Calculated properties

NiPtHfSi₂ (I-4m2, #119) | rVV10 | density of states within about 0.2 eV of the Fermi level 0.639 states/eV per atom
RbCs₂PF₆ (Fm-3m, #225) | HSE12s+SOC (remark: without LO-TO splitting) | highest zone-center phonon 491 cm-1
ScSbS (P4/nmm, #129) | PBEsol | computed band gap 0.00 eV
AgF₂ (P2₁/c, #14) | r2SCAN | density of states within about 0.2 eV of the Fermi level 0.432 states/eV per atom
Al₂ZnSiP₄ (I-42m, #121), keeping the ZnGa₂SiP₄ lattice | HSE06 (remark: without LO-TO splitting) | highest zone-center phonon 490 cm-1
SnCuF₆ (P-1, #2), -3% uniaxial deformation along [010] | PBEsol+SOC | magnetic moment 0.12 μB/atom
YFBr₂ (Immm, #71) | vdW-DF | volume 30.8 Å³/atom
ordered Mg₀.₅Cd₀.₅ (P4/mmm, #123), keeping the PdCd lattice | HSE06 (remark: doubtful) | mean Fermi velocity 13.39 10⁵ m/s
Ga₅FeHf (P4/mmm, #123), -2.4% uniaxial deformation along [100] | PBEsol | density of states within about 0.2 eV of the Fermi level 0.352 states/eV per atom | energy relative to the unstrained cell 5.517 meV/atom | uniaxial stress, positive in tension -4.743 GPa
AgGeSeF (P4/nmm, #129) | N12 | formation energy -0.72 eV/atom
LaBN₂ (R-3m, #166) | LDA (remark: doubtful) | hole mass (harmonic mean over directions) 0.817 m_e
YGaAl3N5 (Imm2) | PBEsol | hole mass (harmonic mean over directions) 1.196 m_e
BiPbO₂F (P2₁/m, #11), -1.5% uniaxial deformation along [001] | r2SCAN | longest distance from O to its first shell of neighbours 2.468 Å
MgAs₂O₆ (P-31m, #162), -2.4% uniaxial deformation along [11-20] | r2SCAN | energy relative to the unstrained cell 5.928 meV/atom | uniaxial stress, positive in tension -7.933 GPa
RuAl5 (P-3m1) | r2SCAN | volume 15.4 Å³/atom
Li2ScBS4 (I-4) | PBEsol | computed band gap 2.22 eV
Pd₅Pt₃ (R-3m, #166) | PET-OMAD-S (machine-learned potential) | formation energy -0.04 eV/atom
In₂NAs (P-4m2, #115), biaxial ε_∥ = -0.8%, (001) plane | r2SCAN | strain normal to the (001) plane 1.066 %
BiCsSTe (R3m, #160) | SevenNet-l3i5 (machine-learned potential) (remark: without LO-TO splitting) | highest zone-center phonon 189 cm-1
SnPd₂Mg (Fm-3m, #225) | LDA | density of states within about 0.2 eV of the Fermi level 0.343 states/eV per atom | mean Fermi velocity 9.902 10⁵ m/s
LiBiTe2 (R-3m) | PBEsol | elastic Debye temperature 187.5 K
Ti2SiC (P4/mmm), +1% uniaxial strain along [100], other dimensions held | SevenNet-l3i5 (machine-learned potential) (remark: without LO-TO splitting) | highest zone-center phonon 524 cm-1
Zr3FeZn2 (P4/mmm) | r2SCAN+rVV10 | density of states within about 0.2 eV of the Fermi level 0.590 states/eV per atom | spin polarisation near the Fermi level 9.37 % | largest spin moment on one atom 1.726 μB
Al₃WHf₂ (R-3m, #166) | r2SCAN | resistivity from phonons at 300 K (in the basal plane) 43.22 μΩ cm | resistivity from phonons at 300 K (along c) 19.19 μΩ cm | electron-phonon coupling constant λ 0.416 | electrons' mean free path at 300 K 5.002 nm